First-principles data

Q: What does HSE06 give for interstitial Ag in monoclinic HfO2 (space group P21/c) (in its lowest form at each charge) (remark: not checked against measurements)?
A: The (2+/+) defect level above the top of the valence band is 1.51 eV, the shift per unit pressure of the (+2/+1) defect level measured from the valence band edge, ET − EV is -4 meV/GPa and the linear pressure coefficient of E_CBM − ε(+2/+1) is 4 meV/GPa.